| compound | symmetry | theory | computed band gap [eV] | measured |
|---|---|---|---|---|
| CdCu2GeSSe3 | Cm | DD-r2SCANH with spin-orbit coupling | 0.81 | - |
| HgIn2Te4 | P212121 | DD-r2SCANH with spin-orbit coupling | 1.08 | HgIn2Te4 (defect chalcopyrite (uncertain), I-4): band gap 0.86 eV (298 K) |